According to DFT-PBEsol, CuPt-ordered GaInP2 in R3m, #160 (+3% (0001) biaxial strain) has a lowest zone-center optical phonon frequency (negative if imaginary) of 63.46 1/cm. According to r²SCAN+D3(BJ), AuBr in P42/ncm, #138 has a theoretical band-gap energy of 1.83 eV. According to DFT-r2SCAN, AuTe2I in Pmma (-2.4% uniaxial strain along [010]) (remark: doubtful) has a N(E) within ~0.2 eV of EF of 0.080 states/eV per atom. According to rVV10, SiSeBr2 in C2/m, #12 has a formation energy from the elements of -0.25 eV atom⁻¹.